Calculated properties

SSe3Zn4 [P-4m2, No. 115] by DFT-HSE06 => calculated minimum vertical band gap 2.326 eV